Computed values

According to AFQMC on cohesion (with the RPA's size correction), Ba2Ca(PO4)2 in C2/m has an auxiliary-field QMC cohesive energy E_coh of 5.76 eV/atom and a fraction of the cohesive energy due to electron correlation of 34 %. According to AFQMC on cohesion (with the RPA's size correction), vacancy-ordered double perovskite Cs2SnCl6 has an auxiliary-field QMC cohesive energy E_coh of 3.286 eV/atom and a fraction of the cohesive energy due to electron correlation of 34 %. According to AFQMC on cohesion (with the RPA's size correction), BaAgTeF in P4/nmm has an auxiliary-field QMC cohesive energy E_coh of 4.162 eV/atom and a fraction of the cohesive energy due to electron correlation of 35 %. According to AFQMC on cohesion (with the RPA's size correction), anti-K2NiF4-type K4OBr2 has an auxiliary-field QMC cohesive energy E_coh of 2.942 eV/atom and a fraction of the cohesive energy due to electron correlation of 36 %. According to AFQMC on cohesion (with the RPA's size correction), CaCd3O4 in Cmmm has an auxiliary-field QMC cohesive energy E_coh of 3.80 eV/atom and a fraction of the cohesive energy due to electron correlation of 46 %. At the AFQMC on cohesion (with the RPA's size correction) level, K2HgSnSe4 in I-42m shows an auxiliary-field QMC cohesive energy E_coh of 2.88 eV/atom and a fraction of the cohesive energy due to electron correlation of 45 %. At the AFQMC on cohesion (with the RPA's size correction) level, ZnSiN2 in I-42d shows an auxiliary-field QMC cohesive energy E_coh of 4.93 eV/atom and a fraction of the cohesive energy due to electron correlation of 41 %. According to AFQMC on cohesion (with the RPA's size correction), Li2BaGeSe4 in I-42m has an auxiliary-field QMC cohesive energy E_coh of 3.803 eV/atom and a fraction of the cohesive energy due to electron correlation of 36 %. At the AFQMC on cohesion (with the RPA's size correction) level, BeCdSi2P4 in I-42m shows an auxiliary-field QMC cohesive energy E_coh of 3.84 eV/atom and a fraction of the cohesive energy due to electron correlation of 46 %. At the AFQMC on cohesion (with the RPA's size correction) level, CdCN2 in R-3m shows an auxiliary-field QMC cohesive energy E_coh of 4.52 eV/atom and a fraction of the cohesive energy due to electron correlation of 44 %. According to AFQMC on cohesion (with the RPA's size correction), Ag2ZnSiTe4 in I-42m has an auxiliary-field QMC cohesive energy E_coh of 2.877 eV/atom and a fraction of the cohesive energy due to electron correlation of 52 %. According to AFQMC on cohesion (with the RPA's size correction), AlHS in Pnnm has an auxiliary-field QMC cohesive energy E_coh of 3.72 eV/atom and a fraction of the cohesive energy due to electron correlation of 30 %. According to AFQMC on cohesion (with the RPA's size correction), SrAl2Sb2O7 in R32 has an auxiliary-field QMC cohesive energy E_coh of 5.35 eV/atom and a fraction of the cohesive energy due to electron correlation of 37 %. According to AFQMC on cohesion (with the RPA's size correction), HgZnSeS in R3m has an auxiliary-field QMC cohesive energy E_coh of 2.45 eV/atom and a fraction of the cohesive energy due to electron correlation of 48 %. According to AFQMC on cohesion (with the RPA's size correction), BaSn2Cl6 in C2/m has an auxiliary-field QMC cohesive energy E_coh of 3.61 eV/atom and a fraction of the cohesive energy due to electron correlation of 33.8 %. According to AFQMC on cohesion (with the RPA's size correction), MgPt3O6 in Cmmm has an auxiliary-field QMC cohesive energy E_coh of 4.68 eV/atom and a fraction of the cohesive energy due to electron correlation of 59 %. According to AFQMC on cohesion (with the RPA's size correction), Rb2LiAsO4 in Cmc21 has an auxiliary-field QMC cohesive energy E_coh of 4.15 eV/atom and a fraction of the cohesive energy due to electron correlation of 44 %. According to AFQMC on cohesion (with the RPA's size correction), K2NaSb in Cmcm has an auxiliary-field QMC cohesive energy E_coh of 1.89 eV/atom and a fraction of the cohesive energy due to electron correlation of 51 %. At the AFQMC on cohesion (with the RPA's size correction) level, Ca3MgO4 in Cmmm shows an auxiliary-field QMC cohesive energy E_coh of 5.36 eV/atom and a fraction of the cohesive energy due to electron correlation of 33 %. According to AFQMC on cohesion (with the RPA's size correction), K2SiN2 in I-42d has an auxiliary-field QMC cohesive energy E_coh of 3.713 eV/atom and a fraction of the cohesive energy due to electron correlation of 53 %. At the AFQMC on cohesion (with the RPA's size correction) level, CaAl2Ge2O8 in P-3 shows an auxiliary-field QMC cohesive energy E_coh of 5.705 eV/atom and a fraction of the cohesive energy due to electron correlation of 33 %. At the AFQMC on cohesion (with the RPA's size correction) level, SrCa2P2 in P-3m1 shows an auxiliary-field QMC cohesive energy E_coh of 3.74 eV/atom and a fraction of the cohesive energy due to electron correlation of 36.2 %. According to AFQMC on cohesion (with the RPA's size correction), PbAl2Sb2O7 in R32 has an auxiliary-field QMC cohesive energy E_coh of 5.08 eV/atom and a fraction of the cohesive energy due to electron correlation of 41 %. At the AFQMC on cohesion (with the RPA's size correction) level, K3SbS4 in I-43m shows an auxiliary-field QMC cohesive energy E_coh of 3.25 eV/atom and a fraction of the cohesive energy due to electron correlation of 42 %.